Relaxed structures from a DFT study of interstitial Cu at the As core of the perfect 60° dislocation in AlAs (F-43m)

They can include metastable forms and reference structures, such as a clean host or a free molecule. Learned potentials proposed many of the starting structures, and made any amorphous part.

The defect in the dipole's cell (Al288As288Cu, net moment 1 μB), relaxed in r2SCAN:
577
Lattice="18.933 -19.7561 -0.9002 22.6942 19.7561 0.4501 0 0 16.0645" pbc="T T T"
As 23.034 -3.709 -0.02
Al 18.357 -2.908 -0.007
Al 25.339 -2.854 -0.026
Al 23.199 -6.169 0.117
As 30.379 -3.411 0.127
As 20.654 -16.877 0.222
Al 23.018 -16.03 0.215
As 23.195 -13.563 0.232
Al 25.55 -12.756 0.23
As 25.62 -10.267 0.204
Al 20.941 -9.461 0.219
Al 27.964 -9.424 0.222
As 20.894 -7.001 0.159
As 27.982 -6.908 0.16
Al 30.322 -5.973 0.216
As 16.144 -3.828 0.166
Al 16.127 -16.065 0.279
As 16.285 -13.61 0.345
Al 18.587 -12.764 0.275
As 18.64 -10.309 0.283
Al 16.307 -6.252 0.265
As 11.251 -0.533 0.317
Al 14.074 -9.516 0.421
Al 32.945 -2.763 0.418
As 11.781 -10.303 0.543
As 14.035 -7.09 0.456
Al 11.696 -2.98 0.527
As 33.72 -0.408 0.644
As 40.489 -0.443 0.621
Al 36.05 0.407 0.621
Al 9.484 -6.35 0.668
As 7.162 -7.038 0.759
As 9.503 -3.952 0.804
As 36.524 2.842 0.793
Al 5.177 -2.844 0.911
Al 34.478 7.039 0.921
Al 32.148 3.965 0.976
As 32.16 6.367 1.023
As 5.749 -0.424 1.098
Al 1.222 0.443 1.073
Al 8.163 0.352 1.109
As 8.811 2.765 1.113
Al 11.303 3.43 1.13
Al 29.849 10.298 1.133
As 29.864 3.247 1.156
As 11.316 5.99 1.162
Al 27.571 7.103 1.211
As 13.671 9.44 1.207
As 27.542 9.529 1.227
Al 30.323 0.868 1.26
As 16.202 2.78 1.346
Al 25.464 3.734 1.35
As 18.392 6.123 1.339
As 25.323 6.186 1.303
Al 13.651 6.915 1.25
Al 20.707 6.965 1.345
As 20.678 9.431 1.321
Al 16.021 10.263 1.286
Al 22.988 10.28 1.304
As 23.054 12.742 1.336
As 16.095 12.75 1.294
Al 18.456 13.559 1.345
Al 25.358 13.609 1.304
As 23.211 2.858 1.444
Al 18.522 3.651 1.409
As 18.667 16.025 1.407
As 25.55 16.065 1.387
Al 21.042 16.878 1.424
Al 16.673 0.326 1.6
As 14.512 -0.736 1.651
As 21.359 -0.446 1.693
As 28.267 -0.34 1.706
Al 23.622 0.42 1.685
As 19.546 -3.731 2.023
As 26.629 -3.641 2.018
Al 21.819 -2.879 1.962
Al 28.965 -2.716 2.047
As 24.41 -6.97 2.137
Al 26.735 -6.116 2.143
Al 19.536 -16.042 2.237
Al 22.041 -12.739 2.24
As 22.107 -10.273 2.227
As 29.124 -10.323 2.235
Al 24.434 -9.444 2.202
As 31.489 -6.889 2.248
Al 19.723 -6.185 2.166
Al 15.011 -3.039 2.212
As 17.211 -16.911 2.276
As 19.719 -13.583 2.276
Al 17.499 -9.497 2.304
As 17.451 -7.053 2.275
Al 15.178 -12.764 2.368
As 15.208 -10.325 2.414
Al 33.873 -6.14 2.396
Al 12.869 -6.302 2.473
As 12.78 -3.889 2.497
As 34.043 -3.664 2.452
Al 36.478 -2.873 2.518
Al 32.543 0.675 2.54
Al 10.624 -9.54 2.572
Al 39.412 0.411 2.642
As 10.602 -7.135 2.652
As 37.05 -0.453 2.651
Al 6.061 -6.209 2.789
Al 8.463 -3.091 2.845
Al 35.478 3.761 2.81
As 6.152 -3.772 2.898
As 33.192 3.029 2.926
As 35.578 6.195 2.905
As 9.037 -0.718 3.135
As 2.319 -0.411 3.071
Al 4.694 0.447 3.113
As 5.231 2.879 3.116
Al 7.655 3.644 3.129
As 7.778 6.131 3.135
Al 31.013 7.108 3.057
As 30.991 9.52 3.122
As 12.648 2.697 3.164
Al 28.753 3.933 3.186
As 28.714 6.346 3.214
Al 10.156 6.905 3.159
Al 12.511 10.336 3.195
Al 26.411 10.327 3.249
Al 14.977 3.618 3.32
As 14.875 6.11 3.279
Al 17.209 6.953 3.334
Al 24.172 7.004 3.315
As 17.195 9.432 3.302
As 24.128 9.458 3.306
Al 19.527 10.26 3.329
As 19.603 12.729 3.349
As 26.45 12.766 3.3
Al 13.129 0.226 3.376
As 19.754 2.848 3.446
As 26.589 2.918 3.382
Al 22.04 3.698 3.435
As 21.884 6.155 3.359
Al 21.934 13.574 3.354
As 22.15 16.034 3.422
Al 24.487 16.914 3.412
As 17.917 -0.462 3.665
As 24.839 -0.417 3.73
Al 20.174 0.405 3.668
Al 27.077 0.511 3.657
As 23.042 -3.701 3.998
Al 18.373 -2.888 4.013
Al 25.348 -2.848 3.985
Al 23.205 -6.163 4.133
As 30.357 -3.416 4.131
As 20.656 -16.877 4.234
Al 23.019 -16.03 4.221
As 23.195 -13.564 4.242
Al 25.55 -12.757 4.233
As 25.62 -10.268 4.213
Al 20.942 -9.459 4.236
Al 27.96 -9.418 4.22
As 20.9 -6.997 4.18
As 27.978 -6.905 4.167
Al 30.316 -5.975 4.224
As 16.165 -3.828 4.211
Al 16.11 -16.068 4.291
Al 18.583 -12.765 4.293
As 18.641 -10.309 4.307
Al 16.302 -6.257 4.297
As 16.28 -13.612 4.361
Al 14.069 -9.509 4.437
Al 32.89 -2.74 4.434
As 11.146 -0.637 4.401
As 14.024 -7.081 4.462
Al 11.65 -3.024 4.491
As 11.778 -10.309 4.558
As 40.5 -0.446 4.635
As 33.477 -0.318 4.607
Al 35.906 0.432 4.625
Al 9.467 -6.364 4.685
As 7.149 -7.049 4.778
As 9.465 -3.972 4.823
As 36.496 2.847 4.8
Al 5.188 -2.834 4.933
Al 34.477 7.031 4.934
Al 32.177 3.931 4.968
As 32.161 6.338 5.036
As 5.784 -0.42 5.125
Al 1.232 0.442 5.081
Al 8.225 0.364 5.138
As 8.853 2.779 5.132
As 29.908 3.142 5.151
Al 11.361 3.47 5.156
As 11.327 6.018 5.18
Al 27.569 7.107 5.23
As 13.676 9.457 5.222
As 27.538 9.529 5.248
Al 29.845 10.291 5.151
As 25.32 6.193 5.326
Al 13.661 6.939 5.262
As 20.687 9.443 5.339
Al 16.027 10.274 5.301
Al 22.996 10.287 5.322
As 16.1 12.758 5.308
Al 25.366 13.612 5.325
As 16.244 2.834 5.379
Al 18.559 3.68 5.433
Al 25.451 3.743 5.385
As 18.409 6.147 5.357
Al 20.722 6.979 5.365
As 23.061 12.747 5.354
Al 18.461 13.563 5.359
As 18.671 16.026 5.421
As 25.561 16.067 5.408
Al 21.047 16.876 5.437
As 14.462 -0.559 5.45
As 23.206 2.86 5.465
Al 16.692 0.386 5.609
As 21.372 -0.441 5.718
As 28.262 -0.363 5.725
Al 23.636 0.424 5.699
As 19.551 -3.721 6.044
As 26.633 -3.642 6.036
Al 21.826 -2.876 5.982
Al 30.235 0.933 6.038
Al 14.954 -2.924 6.136
Al 28.979 -2.751 6.08
Al 19.53 -16.044 6.246
As 22.11 -10.273 6.242
As 29.119 -10.287 6.24
Al 24.436 -9.444 6.214
As 24.413 -6.969 6.152
Al 19.725 -6.177 6.184
Al 26.738 -6.118 6.156
As 17.201 -16.911 6.286
As 19.718 -13.586 6.291
Al 22.041 -12.739 6.251
Al 17.501 -9.49 6.326
As 17.453 -7.045 6.301
As 31.491 -6.877 6.26
Al 15.182 -12.758 6.385
As 15.209 -10.318 6.428
Al 33.875 -6.126 6.404
As 34.041 -3.644 6.446
Al 12.878 -6.274 6.482
As 12.765 -3.845 6.486
Al 36.477 -2.868 6.526
Al 10.632 -9.532 6.588
As 37.007 -0.439 6.619
Al 39.387 0.414 6.631
As 10.613 -7.122 6.665
Al 32.649 0.689 6.735
Al 6.071 -6.198 6.809
Al 35.5 3.773 6.835
As 6.176 -3.753 6.922
Al 8.49 -3.059 6.872
As 35.581 6.203 6.925
As 33.21 3.059 6.96
As 2.318 -0.408 7.085
Al 4.69 0.455 7.113
As 5.228 2.886 7.124
Al 7.649 3.655 7.125
As 7.774 6.143 7.142
Al 10.138 6.956 7.147
Al 31.027 7.104 7.07
As 30.999 9.518 7.136
As 9.055 -0.656 7.24
As 12.656 2.762 7.208
Al 28.775 3.926 7.179
As 28.729 6.336 7.217
Al 12.513 10.35 7.209
Al 13.273 0.317 7.33
Al 14.992 3.662 7.339
As 14.882 6.142 7.296
Al 24.175 7.01 7.339
As 17.199 9.446 7.319
As 24.132 9.464 7.327
Al 19.531 10.268 7.346
Al 26.418 10.327 7.274
As 26.46 12.77 7.322
As 26.606 2.912 7.396
As 21.889 6.159 7.381
Al 17.219 6.97 7.351
As 19.606 12.734 7.366
Al 21.936 13.577 7.37
As 22.152 16.036 7.437
Al 24.487 16.918 7.426
As 19.763 2.855 7.472
Al 22.048 3.7 7.463
As 17.889 -0.445 7.684
Al 20.164 0.409 7.684
Al 27.056 0.496 7.696
As 24.828 -0.429 7.752
As 23.045 -3.705 8.016
Al 18.357 -2.875 8.022
Al 25.352 -2.858 8.009
As 20.65 -16.876 8.245
Al 23.012 -16.026 8.23
Al 25.546 -12.75 8.244
As 25.62 -10.262 8.227
Al 27.957 -9.406 8.236
As 20.902 -6.998 8.194
As 27.98 -6.895 8.184
Al 23.208 -6.167 8.15
Al 30.323 -5.977 8.244
As 16.116 -3.747 8.17
As 30.371 -3.415 8.16
Al 16.119 -16.065 8.311
As 23.193 -13.561 8.255
Al 18.588 -12.766 8.31
As 18.645 -10.311 8.322
Al 20.946 -9.46 8.252
Al 16.288 -6.198 8.295
As 11.301 -0.628 8.332
As 16.283 -13.609 8.378
Al 14.073 -9.5 8.45
As 14.027 -7.067 8.47
Al 11.682 -3.055 8.531
Al 32.918 -2.76 8.455
As 11.782 -10.304 8.574
As 40.478 -0.441 8.632
Al 9.478 -6.357 8.699
As 33.601 -0.368 8.695
Al 35.981 0.423 8.659
As 7.159 -7.046 8.794
As 9.479 -3.956 8.847
As 36.509 2.849 8.825
Al 5.187 -2.833 8.95
Al 32.175 3.939 9.007
Al 34.481 7.035 8.955
As 5.756 -0.408 9.14
Al 1.216 0.445 9.085
As 8.823 2.815 9.146
Al 11.301 3.611 9.131
As 32.163 6.344 9.06
Al 8.158 0.407 9.213
As 29.905 3.141 9.17
As 11.3 6.112 9.169
As 13.676 9.47 9.239
Al 29.852 10.288 9.167
As 25.327 6.188 9.343
Al 13.66 6.956 9.279
Al 27.587 7.077 9.253
As 27.549 9.508 9.264
Al 16.027 10.281 9.317
Al 22.993 10.288 9.34
As 16.098 12.767 9.32
Al 25.363 13.618 9.339
As 16.239 2.848 9.392
Al 25.469 3.739 9.408
As 18.405 6.15 9.375
Al 20.719 6.981 9.383
As 20.684 9.444 9.356
As 23.06 12.749 9.371
Al 18.46 13.567 9.373
As 18.668 16.032 9.431
As 25.56 16.073 9.423
Al 21.043 16.879 9.449
As 14.439 -0.526 9.471
As 23.219 2.858 9.485
Al 18.559 3.686 9.455
Al 16.677 0.414 9.643
As 21.364 -0.442 9.733
As 28.272 -0.364 9.748
Al 23.633 0.421 9.726
As 19.541 -3.722 10.047
Al 21.819 -2.878 9.994
Al 30.269 0.912 10.008
As 26.636 -3.646 10.059
Al 28.983 -2.753 10.106
Al 24.439 -9.446 10.233
As 24.415 -6.971 10.17
Al 19.722 -6.177 10.194
Al 26.741 -6.122 10.18
Al 14.952 -2.902 10.161
As 17.21 -16.911 10.305
Al 19.538 -16.044 10.265
As 19.723 -13.587 10.307
Al 22.045 -12.74 10.269
As 22.113 -10.275 10.258
As 29.113 -10.27 10.26
Al 17.497 -9.479 10.331
As 17.443 -7.029 10.292
As 31.492 -6.879 10.281
Al 15.183 -12.754 10.401
As 15.208 -10.313 10.443
Al 33.878 -6.138 10.425
Al 12.887 -6.292 10.503
As 12.788 -3.862 10.515
As 34.05 -3.66 10.472
Al 36.485 -2.873 10.546
Al 12.459 0.412 10.492
Al 10.633 -9.538 10.605
As 10.618 -7.126 10.678
As 37.046 -0.45 10.657
Al 39.412 0.412 10.657
Al 32.665 0.681 10.748
Al 6.069 -6.201 10.823
As 6.169 -3.759 10.939
Al 8.481 -3.071 10.899
Al 35.499 3.773 10.857
As 35.583 6.204 10.944
As 33.21 3.056 10.989
As 2.298 -0.407 11.09
Al 4.659 0.464 11.129
As 12.522 2.816 11.126
As 5.214 2.892 11.138
Al 7.625 3.677 11.144
Al 31.027 7.099 11.097
As 7.763 6.159 11.16
As 28.74 6.295 11.245
Al 10.121 6.983 11.169
As 31 9.514 11.154
Al 12.513 10.351 11.23
As 9.005 -0.673 11.266
Al 14.941 3.596 11.342
Al 28.801 3.872 11.257
As 14.851 6.096 11.311
As 17.186 9.427 11.333
As 24.13 9.46 11.34
Al 26.413 10.331 11.276
As 26.456 12.772 11.331
As 26.611 2.901 11.421
As 21.883 6.154 11.395
Al 17.194 6.944 11.369
Al 24.171 7.004 11.354
Al 19.52 10.257 11.362
As 19.599 12.727 11.379
Al 21.93 13.573 11.385
As 22.145 16.034 11.449
Al 24.479 16.916 11.44
As 19.756 2.847 11.486
Al 22.044 3.696 11.478
As 17.865 -0.456 11.701
Al 20.141 0.4 11.696
Al 27.079 0.489 11.734
As 24.84 -0.43 11.771
As 23.04 -3.706 12.029
Al 18.358 -2.884 12.031
Al 25.349 -2.86 12.029
As 20.899 -7 12.205
As 27.98 -6.905 12.211
Al 23.205 -6.168 12.165
As 16.126 -3.771 12.176
As 30.372 -3.423 12.18
As 20.656 -16.876 12.265
Al 16.121 -16.067 12.328
Al 23.016 -16.026 12.256
As 23.196 -13.561 12.277
Al 18.588 -12.765 12.322
Al 25.548 -12.749 12.273
As 18.642 -10.308 12.328
As 25.62 -10.264 12.251
Al 20.945 -9.462 12.266
Al 27.961 -9.417 12.27
Al 16.294 -6.215 12.305
Al 30.322 -5.981 12.266
As 11.299 -0.634 12.294
As 16.285 -13.611 12.392
Al 14.071 -9.505 12.469
As 14.028 -7.071 12.497
Al 32.918 -2.769 12.475
As 11.779 -10.31 12.592
Al 11.719 -3.06 12.556
Al 9.486 -6.36 12.713
As 33.602 -0.379 12.709
As 40.503 -0.448 12.651
Al 35.987 0.418 12.679
As 7.164 -7.04 12.807
As 36.509 2.845 12.845
As 9.507 -3.962 12.855
Al 5.172 -2.84 12.966
Al 32.156 3.913 13.041
Al 34.474 7.027 12.975
Al 1.228 0.444 13.107
Al 11.23 3.613 13.128
As 32.159 6.325 13.082
As 5.709 -0.409 13.152
Al 8.097 0.394 13.225
As 8.78 2.804 13.159
As 29.923 3.047 13.247
As 11.283 6.109 13.179
Al 27.57 7.105 13.244
Al 29.85 10.297 13.179
Al 13.65 6.937 13.296
As 13.671 9.455 13.256
As 27.542 9.53 13.265
Al 16.023 10.267 13.334
As 16.099 12.751 13.338
As 14.392 -0.676 13.423
As 16.201 2.784 13.391
Al 25.466 3.729 13.43
As 18.388 6.123 13.389
As 25.324 6.183 13.354
Al 20.705 6.965 13.397
As 20.676 9.432 13.37
Al 22.986 10.282 13.353
As 23.052 12.744 13.385
Al 18.458 13.558 13.39
Al 25.358 13.611 13.354
As 18.673 16.022 13.448
As 25.547 16.068 13.438
As 23.211 2.856 13.497
Al 18.524 3.652 13.463
Al 21.046 16.876 13.466
As 21.353 -0.449 13.735
Al 16.59 0.328 13.665
Al 23.617 0.417 13.73
As 28.285 -0.376 13.773
Al 21.813 -2.883 14.008
As 19.538 -3.73 14.061
As 26.63 -3.653 14.077
Al 28.975 -2.749 14.12
As 24.409 -6.974 14.187
Al 19.721 -6.184 14.208
Al 26.735 -6.125 14.199
Al 15.005 -2.962 14.208
As 17.217 -16.91 14.321
Al 19.541 -16.042 14.283
As 19.722 -13.584 14.323
Al 22.044 -12.741 14.289
As 22.109 -10.275 14.275
As 29.12 -10.308 14.291
Al 17.498 -9.491 14.343
Al 24.435 -9.447 14.254
As 17.447 -7.046 14.304
As 31.49 -6.888 14.3
Al 15.182 -12.762 14.416
Al 33.877 -6.148 14.44
Al 12.349 0.435 14.382
As 15.208 -10.323 14.457
Al 12.89 -6.303 14.539
As 34.058 -3.675 14.483
Al 30.198 0.913 14.462
Al 10.632 -9.534 14.621
As 12.795 -3.866 14.562
Al 36.491 -2.876 14.561
As 10.617 -7.124 14.698
As 37.083 -0.458 14.658
Al 39.434 0.41 14.668
Al 6.063 -6.21 14.837
Al 32.708 0.646 14.78
As 6.161 -3.771 14.945
Al 8.474 -3.093 14.897
Al 35.495 3.763 14.878
As 33.206 3.041 15.018
As 35.582 6.196 14.96
As 2.293 -0.409 15.12
As 12.516 2.805 15.085
Al 31.015 7.116 15.102
As 9.034 -0.72 15.192
Al 4.656 0.457 15.165
As 5.216 2.885 15.165
Al 7.631 3.665 15.182
Al 28.775 3.965 15.206
As 7.768 6.146 15.187
As 28.711 6.371 15.24
Al 10.141 6.928 15.223
As 30.998 9.529 15.166
Al 14.939 3.572 15.343
As 14.848 6.077 15.325
Al 12.511 10.338 15.251
Al 26.411 10.322 15.294
As 26.452 12.763 15.346
As 26.622 2.888 15.426
As 21.88 6.148 15.407
Al 17.189 6.933 15.384
Al 24.169 7.002 15.364
As 17.184 9.417 15.35
As 24.126 9.456 15.353
Al 19.517 10.252 15.378
As 19.596 12.722 15.398
Al 21.926 13.57 15.402
As 19.744 2.837 15.495
Al 22.033 3.689 15.488
As 22.14 16.032 15.47
Al 24.474 16.914 15.46
Cu 13.575 -1.236 15.64
As 17.882 -0.484 15.696
Al 20.147 0.391 15.706
Al 27.045 0.446 15.726
As 24.796 -0.432 15.775
